Formula; Symmetry; Case; Functional; Remark; Result
Hf3Ir5B2; P4/mbm; Co substituting for Ir (4-fold site), 1 in 20; r2SCAN+rVV10; -; electronic density of states near the Fermi level (within about 0.4 eV) 0.284 states/eV per atom
PtCu4; No. 87; (001) surface, 5.5 Å thick layer; r2SCAN meta-GGA; -; electronic density of states near the Fermi level (within about 0.2 eV) 0.343 states/eV per atom
Mg4Pt2GaGe; No. 187; (11-20) surface, 10.9 Å thick layer; DFT (PBEsol); -; surface energy γ 1.21 J m-2
MgSc6HfN8; C2/m; neutral N vacancy (next to 2 Hf and 4 Sc), 48-atom cell, from the pure elements; r2SCAN meta-GGA; -; formation enthalpy 4.11 eV
ScHf2Rh4Zn; No. 166; -; HSE12s; -; electronic density of states near the Fermi level (within about 0.2 eV) 0.461 states/eV per atom
scheelite HfGeO4; -; point defect Mn_{Hf}, 1 out of 4; DFT (PBEsol); -; "computed largest energy gap near the Fermi level 1.289 eV; computed gap between the highest occupied and lowest unoccupied levels 1.289 eV"
Ti2CSi; No. 194; neutral point defect C_{i}, 32-atom supercell; mTASK; -; electronic density of states near the Fermi level (within about 0.4 eV) 0.303 states/eV per atom
Hf2Zr3Se4Te6; No. 8; -; rVV10; -; electronic density of states near the Fermi level (within about 0.4 eV) 0.286 states/eV per atom
Rb4HfTe4; No. 121; -; PET-MAD-S 1.6 (machine-learned potential); -; lowest zone-center optical phonon frequency (negative if imaginary) 35.64 cm-1
CuAsSe2; No. 62; point defect Mn_{Cu}, 25% Mn-doped; r2SCAN+rVV10; doubtful: the moment doesn't fit the electron count, so bands are partly filled on this k-mesh; "total magnetic moment per cell 4.571 Bohr magnetons; maximum local spin moment 4.307 Bohr magnetons"
CaFeNiAs2; No. 119; (100) surface, 7.9 Å thick layer; DFT-LDA; not the ground state; "electronic density of states near the Fermi level (within about 0.2 eV) 0.912 states/eV per atom; near-E_F spin polarization -27.35 %; maximum local spin moment 1.569 Bohr magnetons"
ZrNiGe; No. 62; (100) surface, 6.5 Å thick layer; r2SCAN meta-GGA; -; electron work function 4.41 eV
Sc2In3GaN6; No. 12; neutral point defect V_{N} (next to 1 Ga, 4 In and 1 Sc), 36-atom cell, chemical potentials of the pure elements; MACE-MPA-0+D3(BJ) (machine-learned potential); -; formation enthalpy 1.30 eV
CsFe2Se3; No. 63; (110) surface, 14.8 Å thick layer; r2SCAN meta-GGA; doubtful: it includes the strain energy of another functional's geometry; surface energy γ 0.09 J m-2
InAl4PAs4; R3m; Se substituting for As (site 3 of 4), 1 in 16; MVS; -; "computed largest energy gap near the Fermi level 1.528 eV; computed gap between the highest occupied and lowest unoccupied levels 0.000 eV"
Cu3Si; No. 194; (0001) surface, 4.1 Å thick layer; BEEF-vdW; doubtful; electronic density of states near the Fermi level (within about 0.2 eV) 0.413 states/eV per atom
PtAu; P4/nmm; neutral Au vacancy, 36-atom cell; MS-PBEl; -; electronic density of states near the Fermi level (within about 0.4 eV) 0.917 states/eV per atom
Cs2LiMnH6; No. 164; point defect O_{H}, 16.7% O-doped; HSE06 hybrid DFT; -; "computed largest energy gap near the Fermi level 3.226 eV; computed gap between the highest occupied and lowest unoccupied levels 3.226 eV; total magnetic moment per cell 3 Bohr magnetons; maximum local spin moment 2.315 Bohr magnetons"
1T-SiTe2; P-3m1; Cd substituting for Si, 1 in 9; r2SCAN+rVV10; -; "cell length a 3.795 Å; mean dopant–neighbour distance over the 6 closest atoms 2.892 Å; change in cell volume per atom 1.501 %"
Ba2MgAl3Ge4; No. 21; point defect Ga_{Al} (5-fold site), 1 out of 9; SOGGA; doubtful: it includes the strain energy of another functional's geometry; energy of substitution -0.08 eV
O1-NiO2; -; point defect Au_{Ni}, 1 out of 9; HSE06+D3(BJ); doubtful: it includes the strain energy of another functional's geometry; energy of substitution 4.88 eV
Bi4STe5; Cm; -; HSE06+D3; -; cell volume per atom 33.4 A^3/atom
Sn4SeTe3; No. 13; (110) surface, 11.1 Å thick layer; optB88-vdW; doubtful: it includes the strain energy of another functional's geometry; surface energy γ 0.40 J m-2
La3SbO3; C2/m; Ge substituting for Sb, 16.7% Ge; HSE06 hybrid DFT; doubtful: a missing or small moment may come from starting with too little spin, or none; "computed largest energy gap near the Fermi level 0.870 eV; total magnetic moment per cell 0.000 Bohr magnetons; maximum local spin moment 0.000 Bohr magnetons"
matlockite-type BaFI; -; point defect O_{F}, 1 out of 8; PBEsol+D3(BJ); -; "total magnetic moment per cell 0.937 Bohr magnetons; maximum local spin moment 0.431 Bohr magnetons"
Fe3Pd5; P4/mmm; (110) surface, 9.6 Å film; r2SCAN meta-GGA; doubtful: it includes the strain energy of another functional's geometry; surface energy γ 1.82 J m-2
HfWTi2O8; -; (100) film, thickness ≈ 10 Å, indexed as {100} in the underlying tetragonal cell, S substituted for the outermost O; DFT (PBEsol); -; magnetic moment 0.15 Bohr magnetons per atom
In2Al4PSb5; No. 1; neutral point defect V_{Al} (site 4 of 4), 24-atom cell, chemical potentials of the pure elements; DFT (PBEsol); doubtful; formation enthalpy 2.79 eV
Ni2Pt2Al3Si5; No. 42; -; r2SCAN meta-GGA; -; average distance from Si to its 10 nearest neighbors 2.656 Å
Co10NiCu; No. 156; point defect Ru_{Co} (site 2 of 10), 3.33% Ru-doped; HSE03; doubtful: the cells may be in different spin or electronic states, so their differences needn't come from the stated change; "electronic density of states near the Fermi level (within about 0.4 eV) 0.419 states/eV per atom; near-E_F spin polarization -47.14 %; total magnetic moment per cell 56.83 Bohr magnetons; maximum local spin moment 2.033 Bohr magnetons"
SrNi4O8; No. 166; -; DFT (PBEsol); -; near-E_F spin polarization 45.34 %
Na3PuO4; Fmmm; neutral Ar interstitial, 32-atom cell; HISS; -; "computed largest energy gap near the Fermi level 1.917 eV; computed gap between the highest occupied and lowest unoccupied levels 0.641 eV; total magnetic moment per cell 12 Bohr magnetons; maximum local spin moment 2.844 Bohr magnetons"